DFT results

- magnesium oxide (MgO) in P6₃mc, No. 186: r²SCAN energy above hull 135 meV/atom, cohesive energy 5.11 eV/atom, density 2.82 g/cm³; vs expt.: MgO (Fm-3m): cohesive energy 242 kcal/mol (heat of vaporization); MgO (periclase, cubic, Fm-3m): density 3.6 g/cm³